Calculated properties

compound  symmetry  system  functional  remark  result
ZnO  -  Mo substituting for Zn, charge +3, spin 1/2, about Cs symmetry, nucleus: O with 4 Zn at 1.94 to 1.98 Å, 4.02 Å from the atom with the most spin, mean of 2 alike  hybrid DFT (HSE06)  the sign means little, as η is near 1  nuclear quadrupole coupling constant of ¹⁷O -0.34 MHz; quadrupolar asymmetry parameter η_Q 0.94
tetragonal SrTiO3  -  Pd substituting for Ti, charge -1, spin 1/2, about C1 symmetry, nucleus: O with 1 Ti at 1.82 Å, 1 Pd at 2.13 Å and 3 Sr at 2.56 to 2.76 Å, 2.13 Å from the atom with the most spin, mean of 2 alike  r2SCAN on HSE06 geometries  some of the distortion may be the host's own  nuclear quadrupole coupling constant of ¹⁷O -2.44 MHz; integrated spin magnetization in the atom's Voronoi volume 0.115 electrons
monoclinic ZrO2  P21/c  Al on Zr's site next to interstitial H, charge +1, spin 1/2, about C1 symmetry, nucleus: O with 1 Al at 1.96 Å and 3 Zr at 2.14 to 2.34 Å, 2.7 Å from the atom with the most spin  r2SCAN on HSE06 geometries  a lower, rearranged state exists  nuclear quadrupole coupling constant of ¹⁷O 1.00 MHz; integrated spin magnetization in the atom's Voronoi volume 0.032 electrons
α-quartz SiO2  P3221  N on O's site next to Zr on Si's site, charge +2, spin 1/2, about C1 symmetry, nucleus: O with 2 Si at 1.58 to 1.61 Å, 3.45 Å from the atom with the most spin  r2SCAN on HSE06 geometries  -  nuclear quadrupole coupling constant of ¹⁷O -4.93 MHz; integrated spin magnetization in the atom's Voronoi volume 0.015 electrons
cubic Y2O3  Ia-3, #206  Zr substituting for Y neighboring Zr substituting for Y, charge -1, spin 1/2, on the Y site with 6 O at a mean 2.28 Å and the Y site with 6 O at a mean 2.28 Å, about C1 symmetry, nucleus: O with 1 Zr at 2.17 Å and 3 Y at 2.26 to 2.31 Å, 2.17 Å from the atom with the most spin  r2SCAN on HSE06 geometries  -  nuclear quadrupole coupling constant of ¹⁷O -1.08 MHz; integrated spin magnetization in the atom's Voronoi volume 0.056 electrons
bixbyite In2O3  -  N interstitial, charge +2, spin 1/2, about C1 symmetry, nucleus: O with 1 N at 1.34 Å and 2 In at 2.27 to 2.32 Å, 1.34 Å from the atom with the most spin  r2SCAN on HSE06 geometries  -  nuclear quadrupole coupling constant of ¹⁷O -11.2 MHz; integrated spin magnetization in the atom's Voronoi volume 0.155 electrons
alpha-Al2O3  -  Hg substituting for Al, charge 0, spin 1/2, about C1 symmetry, nucleus: O with 3 Al at 1.82 to 1.94 Å and 1 Hg at 2.08 Å, 3.0 Å from the atom with the most spin  DD-PBE0 on HSE06 geometries  the sign means little, as η is near 1  nuclear quadrupole coupling constant of ¹⁷O -2.92 MHz
ordered Hf0.5Zr0.5O2  Pc, #7  Cr substituting for Hf, polar orthorhombic phase, Hf and Zr in alternate (001) planes, charge -1, spin 3/2, about C1 symmetry, nucleus: O with 1 Cr at 2.10 Å, 2 Zr at 2.13 to 2.30 Å and 1 Hf at 2.24 Å, 2.1 Å from the atom with the most spin  hybrid DFT (HSE06)  the sign means little, as η is near 1  nuclear quadrupole coupling constant of ¹⁷O 1.18 MHz; quadrupolar asymmetry parameter η_Q 0.98
argutite (GeO2)  -  H interstitial neighboring As substituting for Ge, charge +1, spin 1/2, about C1 symmetry, nucleus: O with 2 Ge at 1.88 to 1.89 Å and 1 As at 1.92 Å, 1.92 Å from the atom with the most spin  r2SCAN on HSE06 geometries  this charge is never the stable one  nuclear quadrupole coupling constant of ¹⁷O 8.06 MHz; integrated spin magnetization in the atom's Voronoi volume 0.084 electrons
monoclinic HfO2  -  O vacancy neighboring W substituting for Hf, charge -1, spin 3/2, on the O site with 3 Hf at a mean 2.08 Å, about C1 symmetry, nucleus: O with 2 Hf at 2.03 to 2.13 Å and 1 W at 2.07 Å, 2.07 Å from the atom with the most spin  r2SCAN on HSE06 geometries  -  nuclear quadrupole coupling constant of ¹⁷O -2.14 MHz; integrated spin magnetization in the atom's Voronoi volume 0.127 electrons
HfSiO4  I41/amd  La on Hf's site next to La on Hf's site, charge 0, spin 1, about C1 symmetry, nucleus: O with 1 Si at 1.60 Å, 1 Hf at 2.11 Å and 1 La at 2.52 Å, 7.0 Å from the atom with the most spin  r2SCAN on HSE06 geometries  the defect's images may have set the spin's place  nuclear quadrupole coupling constant of ¹⁷O 3.28 MHz; integrated spin magnetization in the atom's Voronoi volume 0.148 electrons
InGaZnO4  P2/m, #10  W substituting for In neighboring Li substituting for Zn, Ga and Zn ordered in rows, charge 0, spin 1, on the In site with 6 O at a mean 2.19 Å, about C1 symmetry, nucleus: O with 1 W at 1.98 Å, 1 Li at 2.05 Å and 2 In at 2.17 to 2.21 Å, 1.98 Å from the atom with the most spin  r2SCAN on HSE06 geometries  sensitive to the k-mesh  nuclear quadrupole coupling constant of ¹⁷O 2.40 MHz; integrated spin magnetization in the atom's Voronoi volume 0.053 electrons
A-type La2O3  -  O self-interstitial neighboring Zr substituting for La, charge +2, spin 1/2, about C1 symmetry, nucleus: O with 1 O at 1.33 Å, 1 Zr at 2.33 Å and 3 La at 2.57 to 2.97 Å, part of the defect and with the most spin  DD-PBE0 on HSE06 geometries  the sign means little, as η is near 1  nuclear quadrupole coupling constant of ¹⁷O 14.4 MHz
β-Ga2O3  C2/m, #12  Mg substituting for Ga neighboring Hf substituting for Ga, charge +1, spin 1/2, on the Ga site with 6 O at a mean 2.00 Å and the Ga site with 6 O at a mean 2.00 Å, about C1 symmetry, nucleus: O with 2 Ga at 1.81 to 1.82 Å and 1 Mg at 1.98 Å, 2.89 Å from the atom with the most spin  r2SCAN on HSE06 geometries  -  nuclear quadrupole coupling constant of ¹⁷O 4.97 MHz; integrated spin magnetization in the atom's Voronoi volume 0.056 electrons
tetragonal rutile SnO2  -  Sn vacancy neighboring Sb substituting for Sn, charge -2, spin 1/2, about C1 symmetry, nucleus: O with 2 Sn at 2.06 to 2.09 Å, with the most spin  r2SCAN on HSE06 geometries  not fully relaxed  nuclear quadrupole coupling constant of ¹⁷O -12.8 MHz; integrated spin magnetization in the atom's Voronoi volume 0.840 electrons
rutile TiO2  P42/mnm  Mg on Ti's site next to a vacancy of O, charge +1, spin 1/2, about C1 symmetry, nucleus: O with 3 Ti at 1.92 to 2.10 Å, 2.59 Å from the atom with the most spin  DD-PBE0 on HSE06 geometries  this charge is never the stable one; the sign means little, as η is near 1  nuclear quadrupole coupling constant of ¹⁷O -1.71 MHz
zircon-type ZrSiO4  -  H interstitial neighboring the O vacancy, charge 0, spin 1/2, about Cs symmetry, nucleus: O with 1 Si at 1.62 Å and 2 Zr at 2.12 to 2.25 Å, 4.42 Å from the atom with the most spin, mean of 2 alike  r2SCAN on HSE06 geometries  this charge is never the stable one; the sign means little, as η is near 1  nuclear quadrupole coupling constant of ¹⁷O 2.25 MHz
MgO  -  Fe substituting for Mg, charge -1, spin 3/2, about D2h symmetry, nucleus: O with 5 Mg at 2.01 to 2.09 Å and 1 Fe at 2.22 Å, 2.22 Å from the atom with the most spin, mean of 2 alike  r2SCAN on HSE06 geometries  -  nuclear quadrupole coupling constant of ¹⁷O 0.45 MHz; integrated spin magnetization in the atom's Voronoi volume 0.032 electrons